First-principles data

[an optimally tuned hybrid (PBE-based, with a spin-orbit correction)] Al3CdAs3Se [R3m]: calculated direct–fundamental bandgap difference (optimally tuned hybrid functional) = 0.00 eV
[an optimally tuned hybrid (PBE-based)] Sc2Si4O11 [C2/c]: calculated direct–fundamental bandgap difference (optimally tuned hybrid functional) = 0.17 eV, tuned short-range Fock exchange fraction α = 35.2 %, quadratic spread of the Wannier function used to tune the functional = 0.90 Å²
[an optimally tuned hybrid (PBE-based)] PdNiNd2O5 [P4_1] (remark: 4f levels left out): calculated direct–fundamental bandgap difference (optimally tuned hybrid functional) = 0.03 eV, tuned short-range Fock exchange fraction α = 13.0 %, quadratic spread of the Wannier function used to tune the functional = 0.92 Å²
[an optimally tuned hybrid (PBE-based, with a spin-orbit correction)] xenotime YPO4: calculated direct–fundamental bandgap difference (optimally tuned hybrid functional) = 0.17 eV